Computed values

Crystal, Symmetry, Case, Method, Result
Mn₅Ga, "Cmmm, No. 65", (001) in-plane biaxial strain of +1%, LDA, D(E) averaged from about 0.2 eV below to about 0.2 eV above EF 1.142 states/eV per atom; spin polarization near the Fermi level 32.66 %; highest spin magnetic moment among all atomic sites 2.469 μB
Zr2TaMn3, P4/mmm, "+1.6% uniaxial strain along [001], other dimensions held", PBEsol, D(E) averaged from about 0.2 eV below to about 0.2 eV above EF 1.002 states/eV per atom; highest spin magnetic moment among all atomic sites 0.001 μB; strain energy 4.046 meV atom⁻¹; uniaxial stress (tension positive) 5.295 GPa